Calculated properties

B2CoIrSr (I-4m2) by r2SCAN => density of states N(E) averaged over approximately EF ± 0.2 eV 0.198 states/eV per atom
CoInTi2 (F-43m) by r2SCAN (remark: doubtful) => density ρ 7.003 g/cc, ⟨dNN⟩ 2.748 Å, length of lattice vector a 6.346 Å, In-site bond length averaged over the 8 nearest neighbours 2.748 Å